Simulation summary

Crystal & Space group & System & Theory & Remark & Result & experimental value \\
\hline
Ti$_2$Nb$_5$Mo intermetallic & I4/mmm, tetragonal & (100) slab, 11.4-Å-thick slab & r2SCAN meta-GGA & - & mean distance to the nearest neighbour 2.726 Å; distance between the film's outermost nuclei 9.173 Å; shortest distance between two atoms 2.668 Å & - \\
Na2AgCl3 & I4/mmm & (110) surface, 11.1 Å film & r2SCAN meta-GGA & - & surface energy 0.20 J/m2 & - \\
strontium nickel phosphide (SrNi$_4$P$_2$) & P4$_2$/mnm, tetragonal & (001) slab, 3.5-Å-thick slab & HSE06 hybrid DFT & doubtful & work function 3.16 eV & - \\
CuHg2AlSe4 & I-4 & - & SCAN & - & volume 25.0 Å³/atom & - \\
high-pressure uranium trioxide & - & (100) slab, 13.0-Å-thick slab & HSE06 hybrid DFT & - & electron affinity 4.21 eV & - \\
α-tin & Fd$\bar{3}$m, cubic & Mo$_{Sn}$, 1/32 substitution & HSE06 hybrid DFT & doubtful: the average over energy may be far from the value at the Fermi level itself, and can even change the other way & density of states within about 0.4 eV of the Fermi level 0.063 states/eV per atom; spin polarisation near the Fermi level 48.69 % & - \\
Sc$_2$La$_2$Sb$_2$P & I4/mmm, tetragonal & (100) slab, 12.0-Å-thick slab & HSE06 hybrid DFT & - & calculated band gap 0.00 eV & - \\
CaYPd$_6$ intermetallic & P4/mmm, tetragonal & Vac$_{Pd}^{0}$ (next to 2 Ca, 8 Pd and 2 Y), 32 atoms per supercell & SCAN+rVV10 & - & density of states within about 0.4 eV of the Fermi level 0.653 states/eV per atom & - \\
zinc silicate-II & - & Ca$_{Zn}$, 1/8 substitution & PET-OMAD-S (machine-learned potential) & - & substitution energy -3.23 eV & - \\
gold indium antimonide (Au$_3$InSb$_2$) & I4/mmm, tetragonal & (001) slab, 8.6-Å-thick slab & r2SCAN+D3(BJ) & - & density of states within about 0.2 eV of the Fermi level 0.365 states/eV per atom & - \\
MgSc$_2$Pt$_2$ intermetallic & P4/mbm, tetragonal & (100) slab, 3.7-Å-thick slab & TM & - & surface energy 1.74 J/m2 & - \\
rh-indium oxide & - & (11$\bar{2}$0) slab, 5.5-Å-thick slab & GGA-PBEsol & - & electron affinity 5.64 eV & In2O3 (Ia-3): electron affinity = 4.5 eV \\
cadmium zinc tin oxide (CdZn$_3$SnO$_6$) & R3m, rhombohedral & Cd$_{Zn}^{0}$ (site 3 of 3), 33-atom simulation cell, with respect to the elemental phases & GGA-PBEsol & - & defect formation energy 0.41 eV & - \\
strontium bismuth oxide (SrBiO$_3$) & R$\bar{3}$, rhombohedral & - & HSE06 hybrid DFT & - & energy of formation -1.77 eV/atom & - \\
Hf$_2$MnIr intermetallic & Fm$\bar{3}$m, cubic & Cu$_{Ir}$, 1/8 substitution & rev-vdW-DF2 & doubtful: it includes the strain energy of another functional's geometry & substitution energy 2.05 eV & - \\
calcium niobium nitride (Ca$_2$NbN$_3$) & C2/c, monoclinic & (001) slab, 7.9-Å-thick slab & PET-MAD-S 1.6 (machine-learned potential) & - & surface energy 1.58 J/m2 & - \\
CrSbSe & P2$_1$3, cubic & (001) slab, 12.6-Å-thick slab & HSE06 hybrid DFT & - & electron affinity 4.59 eV & - \\
HfZrAl$_4$ intermetallic & F$\bar{4}$3m, cubic & Vac$_{Hf}^{0}$, 24-atom simulation cell, with respect to the elemental phases & LAK & doubtful: it includes the strain energy of another functional's geometry & defect formation energy 2.71 eV & - \\
Al$_4$PAs$_3$ & P3m1, trigonal & (11$\bar{2}$0) slab, 7.9-Å-thick slab & HSE06 hybrid DFT & - & electron affinity 3.63 eV & - \\
thallium cadmium zirconium fluoride (TlCdZrF$_7$) & Cmcm, orthorhombic & Au$_{Cd}$, 1/4 substitution & r2SCAN meta-GGA & - & net spin moment of the cell 1 μB; largest spin moment on one atom 0.650 μB & - \\
frankdicksonite (barium fluoride) & - & Ca$_{Ba}$, 1/8 substitution & r2SCAN+D3(BJ) & - & substitution energy 0.41 eV & - \\
VCo$_4$Al$_5$ intermetallic & P4/mmm, tetragonal & - & HSE06 hybrid DFT & doubtful: it includes the strain energy of another functional's geometry & energy of formation -0.42 eV/atom & - \\
Ca4Sn2S3O5 & Pm & - & GGA-PBEsol & doubtful & hole mass (harmonic mean over directions) 0.778 m_e & - \\
strontium lanthanum rhodium nitride (SrLaRh$_2$N$_2$) & P$\bar{4}$m2, tetragonal & Vac$_{N}^{0}$, 24-atom simulation cell, with respect to the elemental phases & vdW-DF-cx & doubtful: it includes the strain energy of another functional's geometry & defect formation energy 3.66 eV & - \\